Calculated properties

compound & case & functional & lattice constant a [Å] & lattice constant c [Å] & mean distance from the doped site to its 4 nearest neighbours [Å] & change in volume per atom [%] \\
\hline
6H-CSi & In at the Si position (In$_\text{Si}$) (site 1 of 3), 1 in 24 & PBEsol & 3.096 & 15.27 & 2.117 & 1.994 \\